DFT results

| crystal | space group | system | functional | remark | near-Fermi-level density of states (DOS, window half-width ≈ 0.4 eV) [states/eV per atom] |
|---|---|---|---|---|---|
| Al3V3N8 | P-6 | neutral Al-on-vanadium antisite, 28-atom supercell | BLYP | doubtful: a reported test of magnetic order or of stability may not show what is said of it | 0.018 |
| YCoGa5 | P4/mmm | Pd-for-Co substitution, substitution level 1/4 | LDA | - | 0.359 |
| TaNbP2 | Cm | neutral H interstitial, 36-atom supercell | PBEsol | - | 0.213 |
| Ga4AsBi3 | Amm2 | Ge substituting for As, 1 in 4 | r²SCAN | - | 0.148 |
| rock-salt ZrN | - | F-for-N substitution, substitution level 1/16 | r²SCAN | - | 0.317 |
| SnSiGe2 | R3m | neutral O interstitial, 32-atom supercell | PBEsol | - | 0.083 |
| Hf2CH | R-3m | - | rSCAN | - | 0.436 |
| Pt2GeSi | Pmc21 | - | PBEsol | - | 0.252 |